Simulation summary

- MgCN₂ (magnesium cyanamide) (R-3m, No. 166): HSE06 bulk modulus K at the HSE06 level 104 GPa, modulus of rigidity from HSE06 32 GPa, HSE06 Young's modulus 86 GPa
- ordered ZnSe₀.₂₅S₀.₇₅ (P-43m, No. 215): HSE06 bulk modulus K at the HSE06 level 71 GPa, modulus of rigidity from HSE06 33 GPa, HSE06 Young's modulus 86 GPa